Computed values

We ran DFT-r2SCAN on Nb36MnSi23 (#25) and found that its compression modulus is 200 GPa.

When spinel Y2MgS4 (#227) is calculated with DFT-HSE06, the net magnetization is 0.0 μB per atom.

When GaCrO3 (#148) (start: r²SCAN) is calculated with spin-polarised G0W0@r2SCAN (with r2SCAN+U's spin-orbit coupling added), the QP gap Eg (G0W0/r2SCAN, with spin-orbit interaction) is 4.47 eV, the exchange splitting of the conduction band edge from G0W0 on top of r2SCAN including spin-orbit coupling is 0.00 eV and the spin-orbit-corrected offset of the lowest empty d level above EC in single-shot GW starting from r2SCAN is 0.00 eV.

When MoCr4 (#87) is calculated with DFT-r2SCAN, the compression modulus is 124 GPa.